[r2SCAN ΔSCF] amorphous 2:1:3 indium-gallium-zinc oxide, nearest metal to an H on metal at interstitial H (charge -1) (remark: not checked against measurements; a learned potential made the glass; some sites aren't minima in HSE06; some sites include a lasting rearrangement of the glass; most sites probably have a lower form): 1σ spread of the Zn 2p core-level binding-energy shift over 17 sites where that atom is Zn = 0.32 eV
[r2SCAN ΔSCF] low-density a-InGaZnO4 (ρ = 4.75 g/cm³), metal with a share of the trapped electrons at interstitial H (charge -1; with two electrons trapped on metals) (remark: not checked against measurements; a learned potential made the glass; some sites may ionize in a larger cell; some sites aren't minima in HSE06; some sites include a lasting rearrangement of the glass; most sites are probably less stable than at charge +1): 1σ spread of the Zn 2p core-level binding-energy shift over 8 sites where that atom is Zn = 0.22 eV
[HSE06 ΔSCF on r2SCAN geometries] amorphous 3:2:1 indium-gallium-zinc oxide, metal atom (of those within 4 Å) whose 1s level changes most at an O vacancy (charge +2) (remark: not checked against measurements; a learned potential made the glass; most sites include a lasting rearrangement of the glass): 1σ spread of the Zn 2p core-level binding-energy shift over 9 sites where that atom is Zn = 0.45 eV
[LAK ΔSCF on r2SCAN geometries] amorphous 4:1:1 indium-gallium-zinc oxide, metal with a share of the trapped electrons at interstitial H (charge -1; with two electrons trapped on metals) (remark: not checked against measurements; a learned potential made the glass; most sites may ionize in a larger cell; some sites include a lasting rearrangement of the glass; most sites are probably less stable than at charge +1): 1σ spread of the Zn 2p core-level binding-energy shift over 4 sites where that atom is Zn = 0.24 eV